Simulation summary

crystal  system  method  remark  E(separated products) − E(separated reactants) [eV]
Si• dangling bond, back-bonded to C, C and O, near the SiO2/3C-SiC(001) interface  0.8 Å into the 3C-SiC from interface 1, total charge 0, reaction: Si• + HF → Si-F + H  r2SCAN+rVV10  one path at one site in one model; not checked against measurements  0.28
Ge dangling bond with three Ge back-bonds in the near-interface region of Ge(110) covered by GeO2  0.8 Å into the Ge from interface 2, total charge 0, reaction: Ge• + H2 → Ge-H + H  HISS  one path at one site in one model; not checked against measurements  1.37
Si(001)/Si4O5N2 interface  Si dangling bond (backed by three Si, a model of the Pb1 centre) near the interface, 1.0 Å into the Si from interface 2, total charge 0, reaction: Si• + H2 → Si-H + H  r²SCAN  one path at one site in one model; the same calculation in HSE06 missed its lab check  1.32
unsaturated Si bond (backing atoms Ge, Ge, O) in the vicinity of the boundary between HfO2/SiO2 and Si0.75Ge0.25(001) constrained to the Si in-plane lattice parameter  0.4 Å into the Si0.75Ge0.25 from interface 4, the lower (001) face of Si0.75Ge0.25 against SiO2, total charge 0, reaction: Si• + H2 → Si-H + H  r²SCAN  one path at one site in one model; the same calculation in HSE06 missed its lab check  1.01
a Si dangling bond (backed by two Si and one O) near the interface of HfSiO4 on Si(001)  0.7 Å into the Si from interface 1, the upper (001) face of Si against HfSiO4, total charge 0, reaction: Si• + H2 → Si-H + H  RPBE  one path at one site in one model; the same calculation in HSE06 missed its lab check  1.24